Computed values

Calculations on a gold atom occupying a carbon lattice site in ZrC in Fm-3m with optB86b-vdW on r²SCAN geometries (remark: not checked against measurements) yield a solution energy of Au relative to bulk Au and diamond of 3.74 eV. Calculations on a chlorine atom occupying an oxygen lattice site in wurtzite BeO in P63mc (charge +1) with PBEsol (partly with r²SCAN force constants) + T-matrix (remark: not checked against measurements; the defect's scattering is probably a little low; a charged defect's resonance can depend on the cell's size) yield a minimum resonant phonon-scattering frequency, sharp or broad, from the phase shifts δ(ω) of 7.5 THz. Calculations on the reaction Rh(acac)(cod)* → Rh(cyclo[CCH2CH2CHCHCH2CH2CH])(acac)* + H* on Rh(211) precovered with 1.1 acac per nm² (1.78 nm² cell, acac: acetylacetonate, cod: 1,5-cyclooctadiene) with optB88-vdW//rev-vdW-DF2 (remark: the same calculation in rev-vdW-DF2 missed its lab check on clean surfaces' barriers) yield a barrier height from the adsorbed reactant to the transition state of 0.30 eV and a transition-state energy referenced to the vapour-phase reactant of -3.26 eV. Calculations on an excess Ir atom in non-crystalline Ta36Si14N50 (relaxed from the largest voids, mean over sites) with DFT-r2SCAN (remark: this method missed its lab check; a learned potential made the glass; the glass settled further at some sites; an estimate, as the glass settled further at some sites; single hops understate the barrier to diffusion) yield a dissolution energy at the saddle point of the lowest-barrier hop, relative to bulk Ir of 2.20 eV. With DFT-r2SCAN, we obtain for a defect pair of a substitutional boron atom and a substitutional nitrogen atom in diamond (C) (charge -1, Cs symmetry, atom: the defect's B, with 1 N and 3 C as neighbours) an on-site force constant along the stiffest axis (all other atoms fixed) of 42.6 eV/Å², an on-site force constant along the intermediate principal axis (all other atoms fixed) of 41.3 eV/Å² and a self-force constant along the softest principal axis with the rest of the lattice frozen of 38.1 eV/Å². With r²SCAN on HSE06 geometries, we obtain for a calcium atom occupying a tin lattice site in rutile SnO2 in P42/mnm (charge -1, spin 1/2, about Cs symmetry, nucleus: Sn with 6 O at 1.99 to 2.08 Å, 4.77 Å from the atom with the most spin) (remark: the isotropic part lacks core polarization) a ¹¹⁹Sn isotropic hyperfine parameter of 23.3 MHz and an axial component b of the tin-119 hyperfine tensor (A∥ = A_iso + 2b) of 0.34 MHz. With harmonic transition-state theory on optB88-vdW//rev-vdW-DF2, we obtain for the reaction Ir(C2H4)2(acac)* → Ir(C2H4)(acac)* + C2H4* on Ir(111) precovered with 7.4 O per nm² (1.61 nm² cell, acac: acetylacetonate) (remark: the same calculation in rev-vdW-DF2 missed its lab check on clean surfaces' barriers; any barrier to entering the layer is left out; may be too fast, as any rise to the separated fragments isn't counted) a common logarithm of the reaction probability per surface collision from the gas phase at 300 °C, layer blocking not included of -0.4. With DFT-r2SCAN, we obtain for an excess Co atom in non-crystalline SnO2 (charge +3, mean over cells) (remark: a learned potential made the glass) a Bader atomic charge of Co at the migration starting point of 1.59 e, a total magnetization at the starting point of the migration path of 3 μB, a nearest-neighbor distance of Co in the initial state of migration of 1.84 angstrom and an E_strain of the glass (initial state of migration) of 3.53 eV. Calculations on a Zn atom (bonded to 4 O; 2.49 Å from the defect) at interstitial H (charge +1; as a hydroxyl; nearest metals Zn at 2.2 Å, Zn at 2.4 Å, Zn at 2.4 Å, Zn at 2.5 Å and Zn at 3.2 Å) in amorphous multicomponent oxide with In, Ga and Zn cations in a mole ratio of 2:1:3 with LAK on r²SCAN geometries (remark: such values missed their lab check; a learned potential made the glass; includes a lasting rearrangement of the glass) yield a ⁶⁷Zn NMR quadrupolar coupling parameter C_Q of -18.5 MHz. With r²SCAN with semicore states, we obtain for an O atom (bonded to 4 Zn at 1.95 to 2.00 Å) in amorphous Ga-Zn oxide (Ga:Zn = 1:2) (defect-free, quenched sample 6) (remark: such values missed their lab check; a learned potential made the glass) a nuclear quadrupole coupling constant C_Q of ¹⁷O of -0.86 MHz. Calculations on a shorted metal/ferroelectric/metal capacitor with a tetragonal PbTiO3 (001) film (space group P4mm) between a SrO-ended SrRuO3(001) bottom contact and an Al(001) top contact (17 cation planes thick, ending in TiO2, cubic perovskite SrRuO3 and fcc Al strained to fit the film, abrupt single-domain model, polarized away from the top interface) with LDA on r²SCAN+rVV10 geometries (remark: not checked against measurements; an electrode reconstructed; carriers spilled into the film in r2SCAN+rVV10, so barriers and fields reflect a pinned band edge, not the interface) yield a normal component of the electric field within the film (negative if directed against the polarisation) of -0.2 MV/cm. With ωB97M-V//ωB97X-D3(BJ), we obtain for the gas-phase dissociative ionization e⁻ + YCp2Br → YCpBr + Cp⁺ + 2 e⁻ (remark: not checked against measurements) a reaction threshold energy from thermochemistry at 0 K of 12.92 eV. Calculations on the mean spectrum of 8 random O atoms in a-In-Ga-O (cation ratio In:Ga = 1:5) (defect-free, quenched sample 2, 1 eV broadening, energy scale calibrated to ZnO's measured peak) with r²SCAN with a full core hole (remark: not checked against measurements; a learned potential made the glass) yield an O K-edge absorption cross section at the 1st of 2 peaks of 1.18 Mb and an O K-edge XAS intensity at the top of peak 2 of 2 (as a cross section) of 0.80 Mb. With DFT-r2SCAN, we obtain for an H atom (neighbours Ga at 1.59 Å (which has 3 O), In at 2.32 Å (5 O); nearest O at 2.34 and 2.69 Å) at an O vacancy holding one H (charge +1; as H on metal; the missing O was bonded to 2 In, 1 Ga and 1 Zn; nearest metals Ga at 1.8 Å, Zn at 2.3 Å, In at 2.6 Å, In at 2.9 Å and In at 3.1 Å) in amorphous multicomponent oxide with In, Ga and Zn cations in a mole ratio of 3:1:1 (remark: such values missed their lab check, which had only other elements; a learned potential made the glass) a NQCC C_Q for ²H of 0.059 MHz and a η (EFG) of 0.23. With ωB97M-V//ωB97X-D3(BJ), we obtain for the gas-phase dissociation CrO2(OiPr)2⁻ → CrO2(OiPr) + OiPr⁻ (remark: not checked against measurements; the double hybrid and the other functionals disagree) an E_diss at 0 K of 4.02 eV. Calculations on one hydrogen atom introduced into the amorphous W2C structure (in one cell, at the most stable site, with nearby atoms W 1.88, W 1.93, W 2.00 Å away) with DFT-r2SCAN (remark: a learned potential made the glass) yield an atoms-in-molecules (AIM) net charge on the H atom of -0.42 e, an estimated partial volume per H atom of 1.4 Å³ and a maximum host-atom displacement (W atom) of 0.07 angstrom.